r²SCAN predicts that a neutral B interstitial in Sr2Zn4AlGe3 [P-4m2] (30-atom cell, from the pure elements) has an E_f of 2.06 eV. AM05 gives a neutral P antisite on the Hg site in AgHgPS₄ [Pc, No. 7] (pure-element reservoirs, 28-atom supercell) (remark: doubtful: it includes the strain energy of another functional's geometry) an E_f of 1.92 eV. r2SCAN+rVV10 gives a neutral W antisite on the Se site (next to 2 Mo and 1 V) in WMo₂VSe₈ [Pmm2, No. 25] (pure-element reservoirs, 24-atom supercell) an E_f of 4.27 eV. HSE gives a neutral Al vacancy (next to 4 P) in Ga₃Al₃P₄As₂ [P4̄m2, No. 115] (pure-element reservoirs, 24-atom supercell) (remark: doubtful: it includes the strain energy of another functional's geometry) an E_f of 5.82 eV. HSE predicts that a neutral O vacancy in Sr₂FeTaO₆ [Fm3̄m, No. 225] (pure-element reservoirs, 30-atom supercell) (remark: not the ground state; doubtful: it includes the strain energy of another functional's geometry) has an E_f of 4.93 eV. GGA-PBEsol gives a neutral Te antisite on the Se site (site 1 of 2) in Cd₄SSe₂Te [Pma2, No. 28] (pure-element reservoirs, 32-atom supercell) an E_f of 0.49 eV. r²SCAN gives a neutral Pd vacancy (site 1 of 2) in Sc₅Pd₄Au [P4/mmm, No. 123] (pure-element reservoirs, 40-atom supercell) (remark: doubtful) an E_f of 2.21 eV. HSE predicts that a neutral In vacancy (next to 1 Au, 3 Pd and 6 Sn) in PdAu₃In₃Sn₃ [P3m1, No. 156] (pure-element reservoirs, 30-atom supercell) (remark: doubtful: it includes the strain energy of another functional's geometry) has an E_f of 1.32 eV.